Calculated properties

Mo3Co2NiSi3 (P3m1), (11-20) surface, 5.7 Å film / PBEsol / surface energy 2.18 J/m2
In4Al4Se3S5 (Pm) / LAK (remark: doubtful: it includes the strain energy of another functional's geometry) / energy of mixing from InAlS2 and InAlSe2 in the Pnma structure 11.46 meV/atom